formula	symmetry	case	theory	remark	result
Sc2S2Te	Immm, No. 71	(100) in-plane biaxial strain of +4.5%, no out-of-plane cell relaxation	DFT (LDA)	-	elastic strain energy 38.72 meV/atom; mean in-plane normal stress in the tension-positive convention 5.413 GPa
Sn2AsS	R-3m, No. 166	-3.6% [11-20] uniaxial strain, lateral dimensions fixed	DFT-PBEsol	doubtful	elastic strain energy 8.727 meV/atom
AcRhH6	R-3m, No. 166	(0001) in-plane biaxial strain of -3%, no out-of-plane cell relaxation	PBEsol+SOC	-	elastic strain energy 10.80 meV/atom; mean in-plane normal stress in the tension-positive convention -6.062 GPa
Si6CSn2Ge3	C2	+0.8% biaxial strain in the (001) plane	SevenNet-0 (machine-learned potential)	-	elastic strain energy 0.869 meV/atom; mean in-plane normal stress in the tension-positive convention 0.853 GPa
Ga3AlP2As2	Fmm2	+3.6% shear strain between [010] and [001]	DFT (LDA)	-	elastic strain energy 5.152 meV/atom; shearing stress 2.166 GPa
ordered In0.5Ga0.5BiS	Cm, No. 8	applied [001]–[010] shear of +2.25%	rVV10	-	elastic strain energy 0.693 meV/atom; shearing stress 0.335 GPa
Cu2SiS3	Cmc2_1, No. 36	under uniaxial strain of +1% in the [100] direction	DFT (LDA)	-	elastic strain energy 0.621 meV/atom; uniaxial stress (tension positive) 1.190 GPa
BaGaAlSe4	P4/nbm, No. 125	(001) in-plane biaxial strain of +1.5%, no out-of-plane cell relaxation	MACE-MPA-0 (machine-learned potential)	-	elastic strain energy 2.273 meV/atom; mean in-plane normal stress in the tension-positive convention 0.767 GPa